Computed values

With ωB97X-D3(BJ), we obtain for the transition state of the gas-phase reaction HfCp2Cl2 + SiH3OH → Hf(OSiH3)CpCl2 + CpH (singlet path; second reactant: a molecular model of a lone silanol, in its smallest model; surface modeled: silica) a bond-forming H···C distance of 1.36 Å and a Mayer bond order of the developing hydrogen–carbon bond of 0.52.
Calculations on a Ga atom (neighbours O at 1.87, 1.88, 1.88, 1.99 and 2.07 Å; nearest metal Ga at 2.86 Å; 2.16 Å from the defect) at an O vacancy (charge +1; the missing O was bonded to 4 Ga; nearest metals Ga at 1.8 Å, Ga at 2.2 Å, Ga at 2.2 Å, Ga at 2.3 Å and Ga at 3.4 Å) in Ga<sub>2</sub>O<sub>3</sub> (amorphous) with HSE06 on r²SCAN geometries (remark: not checked against measurements; a learned potential made the glass; this method's Ga and In couplings were 30 to 70% too small in two measured radicals; the isotropic part lacks core polarization; this form is never the stable one in HSE06) yield a ⁶⁹Ga isotropic HFC constant of 37.6 MHz, a principal value of A(⁶⁹Ga) with the smallest magnitude of 33.2 MHz, an intermediate-magnitude principal component of the gallium-69 hyperfine interaction of 34.3 MHz and a largest-magnitude ⁶⁹Ga A-tensor principal component of 45.2 MHz.
Calculations on the reaction N(surface) + 3/2 Cl2(g) → 3 Cl(surface) + 1/2 N2(g) on initially bare β-Si<sub>3</sub>N<sub>4</sub>(10-10) surface after substitution of 3 Cl for each of 2.3 N atoms per nm² (A = 1.32 nm² per surface cell) with RPBE//r²SCAN+rVV10 (remark: not checked against measurements; a rebuilt layer, which a real surface needn't reach) yield a mean differential reaction energy over the range from zero to this coverage of -5.69 eV.
Calculations on the gas-phase dissociative electron attachment e⁻ + TeCl3 → TeCl2⁻ + Cl with B2GP-PLYP-D3(BJ)//ωB97X-D3(BJ) (remark: not checked against measurements) yield a thermochemical threshold E<sub>th</sub>(0 K) of -1.13 eV.
With r²SCAN on r²SCAN+rVV10 geometries, we obtain for a Hf atom (in Cl2HHfO; bonded to O and 2 Cl, and to 3 O of the surface) of the adsorbed product of the step O-HfCl3* + H2O → O-HfCl2(OH)* + HCl (earlier: HfCl4 binds at O-H and loses Cl as HCl) on hydroxylated monoclinic HfO<sub>2</sub> (-111) facet with 2.3 terminal OH and 2.3 μ-OH groups per nm² (coverage 0.76 × 10¹⁴ cm⁻²) (remark: the product may have lower forms) a Hf Bader charge (ground state) of 2.54 e, a QTAIM charge of Hf in the presence of the core hole, including the hole's charge of 2.64 e and an extra electrons in the adsorbate's Bader volumes with the core hole relative to the ground state (overestimate of charge transfer) of 0.48.
Calculations on the vacancy–As complex (v<sub>Si</sub>–As<sub>Si</sub>) in 4H-silicon carbide (P6<sub>3</sub>mc, No. 186) (4H polytype, charge -1, spin 1, on the quasi-cubic site of Si and the quasi-cubic site of Si, about C1 symmetry, nucleus: Si with 4 C at 1.83 to 1.90 Å, 1.83 Å from the atom with the most spin, the higher in isotropic coupling's size of 2 such) with r²SCAN on HSE06 geometries (remark: the isotropic part lacks core polarization) yield an isotropic hyperfine constant a(²⁹Si) of 16.3 MHz and a b(²⁹Si) (A∥ = a + 2b) of 0.16 MHz.
With B3LYP-D4/C-PCM, we obtain for the second transition state in the aqueous cleavage of the Ge-O bond of Ge(OH)3-OH by HF2⁻ (3 further explicit waters, etchant at 1 mol/L, associative path; at this point: 2 H transfers) a Ge-O bond distance (bond to the leaving group) of 1.893 Å and an absolute value of the imaginary frequency of 679 1/cm.
Calculations on delta-Ni<sub>3</sub>Sb (a < b setting) with RPBE + Boltzmann transport (remark: the same calculation in r2SCAN missed its lab check) yield a phonon-limited electrical resistivity along a at 373 K of 13.8 μΩ cm, an electrical resistivity due to phonon scattering at 373 K, current along b of 25.4 μΩ cm, a ρ<sub>ph</sub> along the c axis at 373 K of 18.8 μΩ cm and a direction-averaged phonon-limited resistivity at 373 K of 18.2 μΩ cm.
With r²SCAN+rVV10//rev-vdW-DF2, we obtain for surface decomposition of SiCl<sub>2</sub>F* to SiCl<sub>2</sub>* + F* on the Si termination of CoSi<sub>2</sub>(111) (remark: the same calculation in rev-vdW-DF2 missed its lab check) an activation energy from the adsorbed reactant of 0.59 eV.
With B2GP-PLYP-D3(BJ)//ωB97X-D3(BJ), we obtain for the gas-phase dissociative electron attachment e⁻ + HfCl2(NMe2) → HfCl2⁻ + NMe2 (remark: not checked against measurements) a thermochemical threshold E<sub>th</sub>(0 K) of 2.86 eV.
Calculations on an O vacancy in amorphous In-Ga-Zn oxide (In:Ga:Zn = 1:3:6) (154-atom sample no. 7) with HISS (remark: a learned potential made the glass; not checked against measurements) yield a (+2/0) charge transition level below the conduction band minimum, between the most stable site of each charge state of 0.49 eV.
Calculations on bis(ethylcyclopentadienyl)ruthenium adsorbed on a full inhibitor layer of aniline (bound by aniline → C6H6N* + ½ H2; 3.4 per nm²), less one molecule per cell, on bare WC(0001), ending in W (in-plane cell area 0.88 nm², pressure of the gas 10 Pa) with transition-state theory on r²SCAN+rVV10 (remark: not checked against measurements; crowded by its periodic images; with estimated vibrations) yield a log10 of the equilibrium fractional coverage by the intact molecule at 250 °C, ignoring reactions of -2.6.